Compound  Theory  Al-I separation at the saddle point for the dissociating bond [Å]  Imaginary frequency of the transition state (magnitude, rigid slab) [1/cm]  q_ads(TS), net Bader charge [e]  Change in forward activation energy on including zero-point energy [eV]
the reaction AlI3* → AlI2* + I* on Al/Cu-terminated θ-CuAl2(101)  rev-vdW-DF2  3.05  16  -0.25  0.00